First-principles data

Task: estimate the PET-MAD-S 1.6 (machine-learned potential) result for SrCaMg4 (P63mc).
Answer: GH 17.77 GPa, Young's modulus (Voigt–Reuss–Hill average) 43.36 GPa, maximum phonon frequency at Γ (simulation cell) 250.3 cm⁻¹, excess enthalpy over a mechanical mixture of P63/mmc SrMg₂ and P63/mmc CaMg₂ 1.830 meV/atom, Poisson's ratio (Hill) 0.220 and isotropic aggregate VP 4.913 km/s

Q: What does DFT (PBEsol) give for a (100) film of HfO2 (about 7 Å thick)?
A: The lattice parameter a is 3.552 Å, the lattice constant b is 5.131 Å, the mean nearest-neighbor separation is 2.005 Å and the thickness between the outermost atoms is 5.669 Å.

Task: estimate the PET-OMat-S (machine-learned potential) result for the (001) surface of ScGe (scandium germanide) (Cmcm, orthorhombic) (16.8 Å slab).
Answer: E_surf 1.16 J/m2

Q: What does DFT (PBE) give for a W substitutional on Mo (site 2 of 2) in FeMoPSb (Pm, monoclinic) (25% W substitution)?
A: The lattice parameter a is 6.073 Å, the lattice constant b is 3.314 Å, the unit-cell parameter c is 6.247 Å, the mean distance between the dopant and its 9 nearest neighbours is 2.691 Å and the change in cell volume per atom is -0.118 %.

Q: What does PBE0@PBE give for a two-dimensional (2D) nanosheet of HfZrSe₄ (hafnium zirconium selenide) (C2/m, monoclinic) (2L) (remark: doubtful: the step to a band edge, which was taken from another method's bands, may not hold here)?
A: The theoretical band gap Eg is 1.73 eV.

Q: What does PBE+D3 give for the (0001) surface of β-Ge3N4 (P63/m) (4.7 Å film)?
A: The EA is 5.75 eV.

Q: What does HSE06@PBE give for the (11-20) surface of w-BN (P63mc) (5.1 Å film)?
A: The theoretical band gap Eg is 5.43 eV.
In experiments on bulk BN (hexagonal, P63/mmc), the band gap is 5.95 eV (single crystal, direct).

Task: estimate the WC result for the (112̄0) surface of PbMgSe₂ (lead magnesium selenide) (R3̄m, rhombohedral) (6.1 Å slab).
Answer: theoretical minimum direct energy gap 0.181 eV